compound	space group	case	theory	remark	electron effective mass [electron masses]
Sn3S2Se4	Cm	-	DFT-LDA	-	0.28
ordered BiSbS$_{1.5}$Te$_{1.5}$	R3m, rhombohedral	(001) biaxial strain, ε = +1%	PBE+D3(BJ)	-	0.25
CsAu$_{2}$Cl$_{3}$	Cmcm, orthorhombic	-	optB88-vdW	-	0.67
naquite (iron monosilicide)	-	-	r2SCAN meta-GGA	doubtful	3.42